Computed values

rhombohedral potassium metaniobate (space group R3m, No. 160), +2% [11-20] uniaxial strain, lateral dimensions fixed by PBEsol (remark: doubtful) → hole conductivity effective mass (directional harmonic mean) 1.545 m_0
cinnabar-type mercury(II) selenide by LDA → hole conductivity effective mass (directional harmonic mean) 0.782 m_0; vs measured: HgSe (zinc blende, F-43m): hole mass 0.78 m_e (single value)
BaZnOSe (space group Pm), -1.5% biaxial strain in the (001) plane by PBE (remark: doubtful) → hole conductivity effective mass (directional harmonic mean) 0.605 m_0
PtS2Se2Zr, two-dimensional structure, biaxially strained in plane by +1.5% by PBEsol → hole conductivity effective mass (directional harmonic mean) 0.666 m_0, elastic strain energy 3.957 meV atom⁻¹, mean in-plane 2D stress (positive = tensile) 1.253 N/m
rhombohedral Ce2O6PbSr (space group R3, No. 146), (11-20)-plane biaxial strain: -1% by PBEsol → hole conductivity effective mass (directional harmonic mean) 3.709 m_0, elastic strain energy 1.598 meV atom⁻¹, average in-plane stress (tensile positive) -1.373 GPa
orthorhombic rubidium hydroxide (space group Cmcm, No. 63), +3% shear, axes [010] and [001] by TPSS (remark: doubtful: it relaxed to a cell whose proportions differ from the given one's by over 8%) → hole conductivity effective mass (directional harmonic mean) 2.176 m_0, elastic strain energy 0.106 meV atom⁻¹, shear stress τ 0.055 GPa
tetragonal ordered In0.5Al0.5Sb (space group P-4m2, No. 115) by PBE → hole conductivity effective mass (directional harmonic mean) 0.085 m_0
hexagonal silicon(IV) oxide (space group P6222, No. 180), (11-20)-plane biaxial strain: -2% by PBE (remark: doubtful) → hole conductivity effective mass (directional harmonic mean) 2.510 m_0
trigonal ordered In0.25Ga0.75Se (space group P3m1, No. 156) by PBE+D3(BJ) → hole conductivity effective mass (directional harmonic mean) 0.184 m_0
tetragonal Ba2O9PbZr3 (space group P4/mmm, No. 123), under 7.5 GPa pressure by PBEsol (remark: doubtful) → hole conductivity effective mass (directional harmonic mean) 1.558 m_0
GaBNAs (space group P-6m2) by r2SCAN+D3(BJ) → hole conductivity effective mass (directional harmonic mean) 0.191 m_0
monoclinic ordered Ge0.5Si2.5N4 (space group Pm, No. 6), +3% strain applied along the [010] axis by PBE → hole conductivity effective mass (directional harmonic mean) 1.047 m_0, uniaxial stress σ (positive in tension) 12.81 GPa
rhombohedral GaN2Y (space group R3m, No. 160) by PBE (remark: doubtful) → hole conductivity effective mass (directional harmonic mean) 2.462 m_0
tetragonal AgCsF2 (space group P4/mmm, No. 123) by LDA → hole conductivity effective mass (directional harmonic mean) 1.844 m_0
rhombohedral CdPbSSe (space group R3m, No. 160), under 1 GPa pressure by LDA (VWN) → hole conductivity effective mass (directional harmonic mean) 0.410 m_0
orthorhombic Ge2HfO8Zr (space group Amm2, No. 38) by r2SCAN (remark: doubtful) → hole conductivity effective mass (directional harmonic mean) 1.630 m_0
rutile NiF2 (space group P42/mnm), -0.8% biaxial strain in the (001) plane by r2SCAN → hole conductivity effective mass (directional harmonic mean) 5.949 m_0, largest local magnetic moment (spin contribution) 1.701 Bohr magnetons, elastic strain energy 0.822 meV atom⁻¹, average in-plane stress (tensile positive) -1.497 GPa; vs measured: unstrained NiF2 (tetragonal, P42/mnm): ordered moment 2 μB (for Ni, 23 K)
8H-carborundum (space group P63mc, No. 186), (0001)-plane biaxial strain: +1.6% by GLLB-SC → hole conductivity effective mass (directional harmonic mean) 0.514 m_0; vs measured: unstrained SiC (6H, P63mc): hole mass 1 m_e
Pb2ZrTiO6 (space group P4/mmm), at 5 GPa by PBEsol → hole conductivity effective mass (directional harmonic mean) 0.418 m_0
trigonal GaN3Sc2 (space group P-3m1, No. 164), +2.4% biaxial strain in (0001), no Poisson relaxation by r2SCAN → hole conductivity effective mass (directional harmonic mean) 0.652 m_0, elastic strain energy 20.63 meV atom⁻¹, average in-plane stress (tensile positive) 12.20 GPa
rhombohedral Li9NP2 (space group R-3m, No. 166), (10-10)-plane biaxial strain: -3% by GLLB-SC → hole conductivity effective mass (directional harmonic mean) 1.130 m_0
Mo2SSe3Te4W2, two-dimensional structure by PBE (remark: doubtful) → hole conductivity effective mass (directional harmonic mean) 0.724 m_0
trigonal SeTe2Zn3 (space group P3m1, No. 156) by rSCAN → hole conductivity effective mass (directional harmonic mean) 0.240 m_0
B1 lithium chloride, +2% biaxial strain in (001), no Poisson relaxation by PBE (remark: doubtful) → hole conductivity effective mass (directional harmonic mean) 1.220 m_0